Cu<sub>9</sub>Zn<sub>2</sub> (C2/m) by HSE06 hybrid DFT → DOS within ~0.4 eV of E<sub>F</sub> 0.222 states/eV per atom
Fe<sub>2</sub>NiB (I-4), ε = +4.5% along [100], all other strain components zero by r2SCAN meta-GGA → DOS within ~0.4 eV of E<sub>F</sub> 0.650 states/eV per atom, electron spin polarization in an energy window around E<sub>F</sub> -52.43 %, maximum local spin moment 2.869 μ_B, strain energy 17.75 meV/atom, σ<sub>uniaxial</sub> (tensile > 0) 12.08 GPa
V4ZrS10 (P-3m1) by TASK → DOS within ~0.4 eV of E<sub>F</sub> 0.410 states/eV per atom, electron spin polarization in an energy window around E<sub>F</sub> 92.20 %, maximum local spin moment 1.392 μ_B
ordered Ge<sub>0.8125</sub>Sn<sub>0.1875</sub> (R3m) by WC → DOS within ~0.4 eV of E<sub>F</sub> 0.059 states/eV per atom
Zr3Au3Zn3Al2Ga (P-1) by r²SCAN+SOC → DOS within ~0.4 eV of E<sub>F</sub> 0.465 states/eV per atom
YNi<sub>4</sub>B (P6/mmm) by r2SCAN meta-GGA → DOS within ~0.4 eV of E<sub>F</sub> 0.558 states/eV per atom
FeB-type HfSi (Pnma) by HSE06 hybrid DFT → DOS within ~0.4 eV of E<sub>F</sub> 0.203 states/eV per atom
Co2AgS4 (Fd-3m) by MS1 → DOS within ~0.4 eV of E<sub>F</sub> 0.416 states/eV per atom
NpSi (P21/m), +4.5% biaxial strain in the (100) plane by PBEsol+SOC → DOS within ~0.4 eV of E<sub>F</sub> 2.189 states/eV per atom, maximum local spin moment 3.029 μ_B, maximum absolute local orbital moment 1.889 μ_B
TaNbW2Co8 (P3m1) by DFT-LDA → DOS within ~0.4 eV of E<sub>F</sub> 1.502 states/eV per atom
VMoRh<sub>10</sub> (Imm2) by HSE06 hybrid DFT → DOS within ~0.4 eV of E<sub>F</sub> 0.788 states/eV per atom
Nb<sub>2</sub>MoWS<sub>6</sub>Se<sub>2</sub> (P1), -3% equibiaxial strain in (001) by HSE06+D3(BJ) (remark: doubtful: the cells may differ in a second way, such as a distortion that only some of them made, so their differences needn't come from the stated change) → DOS within ~0.4 eV of E<sub>F</sub> 0.308 states/eV per atom
MnFeCo<sub>4</sub>Ga<sub>2</sub> (R3m) by r2SCAN meta-GGA → DOS within ~0.4 eV of E<sub>F</sub> 0.628 states/eV per atom, electron spin polarization in an energy window around E<sub>F</sub> -18.94 %, maximum local spin moment 3.224 μ_B
CoMn (P4/mmm), with the lattice vectors of IrMn by rMS-RPBEl → DOS within ~0.4 eV of E<sub>F</sub> 0.855 states/eV per atom, electron spin polarization in an energy window around E<sub>F</sub> -40.98 %, maximum local spin moment 3.730 μ_B
AgCu<sub>2</sub>GaS<sub>4</sub> (Pmn2<sub>1</sub>), ε = -3% along [001], all other strain components zero by r²SCAN-L → DOS within ~0.4 eV of E<sub>F</sub> 0.683 states/eV per atom
Ba<sub>3</sub>Bi<sub>2</sub>Se<sub>7</sub> (I4/mmm) by mBEEF → DOS within ~0.4 eV of E<sub>F</sub> 0.485 states/eV per atom
Y3TiCo8 (R3m) by r2SCAN meta-GGA (remark: doubtful: the average over energy may be far from the value at the Fermi level itself, and can even change the other way) → DOS within ~0.4 eV of E<sub>F</sub> 0.845 states/eV per atom
Mn<sub>5</sub>Si<sub>3</sub> (P6<sub>3</sub>/mcm), +1% equibiaxial strain in (0001) by revTPSS (remark: doubtful: the average over energy may be far from the value at the Fermi level itself, and can even change the other way) → DOS within ~0.4 eV of E<sub>F</sub> 1.068 states/eV per atom
Sn<sub>5</sub>Si<sub>10</sub>C (P3m1) by vdW-DF2 → DOS within ~0.4 eV of E<sub>F</sub> 0.158 states/eV per atom
BaCa<sub>3</sub>Rh<sub>6</sub>Cu<sub>2</sub> (R3m), [0001] axis strained uniaxially by -2.4% by HSE12s → DOS within ~0.4 eV of E<sub>F</sub> 0.565 states/eV per atom, strain energy 4.233 meV/atom, σ<sub>uniaxial</sub> (tensile > 0) -3.150 GPa
WGa (I4<sub>1</sub>/amd) by optB88-vdW → DOS within ~0.4 eV of E<sub>F</sub> 0.615 states/eV per atom
Fe<sub>2</sub>Co<sub>9</sub>Pd (P3m1) by DFT (PBEsol) (remark: doubtful) → DOS within ~0.4 eV of E<sub>F</sub> 1.098 states/eV per atom, electron spin polarization in an energy window around E<sub>F</sub> -40.79 %
Y2Zr2BiSb (Cmcm) by MVS → DOS within ~0.4 eV of E<sub>F</sub> 0.877 states/eV per atom
Mn<sub>4</sub>Pd<sub>4</sub>Pt<sub>5</sub> (I4/m) by SCAN+rVV10 → DOS within ~0.4 eV of E<sub>F</sub> 0.655 states/eV per atom, electron spin polarization in an energy window around E<sub>F</sub> 19.08 %, maximum local spin moment 4.025 μ_B
UCo<sub>2</sub>Ni<sub>2</sub>In (P-4m2) by v2-sregTM → DOS within ~0.4 eV of E<sub>F</sub> 1.170 states/eV per atom
CuInSnSe4 (Imma) by DFT-LDA → DOS within ~0.4 eV of E<sub>F</sub> 0.323 states/eV per atom
Nb<sub>8</sub>Co<sub>4</sub>SnSb<sub>3</sub> (Cm), -3.6% equibiaxial strain in (100) by r2SCAN meta-GGA → DOS within ~0.4 eV of E<sub>F</sub> 0.815 states/eV per atom, strain energy 32.90 meV/atom, average in-plane normal stress (+ tensile, − compressive) -7.163 GPa
ordered TiS<sub>0.5</sub>Se<sub>1.5</sub> (Pmm2) by r²SCAN+rVV10 → DOS within ~0.4 eV of E<sub>F</sub> 0.426 states/eV per atom
La4SiSbSe2 (Imma), at the lattice parameters of La4SiSbTe2 by r2SCAN meta-GGA → DOS within ~0.4 eV of E<sub>F</sub> 0.390 states/eV per atom
In<sub>3</sub>AsSb<sub>2</sub> (P-3m1) by r2SCAN meta-GGA → DOS within ~0.4 eV of E<sub>F</sub> 0.496 states/eV per atom
NbZr<sub>2</sub>Ru<sub>4</sub>Ge<sub>2</sub>Si<sub>2</sub> (Immm) by BLYP → DOS within ~0.4 eV of E<sub>F</sub> 0.583 states/eV per atom
VCoGe (Pnma) by DFT (PBEsol) → DOS within ~0.4 eV of E<sub>F</sub> 0.915 states/eV per atom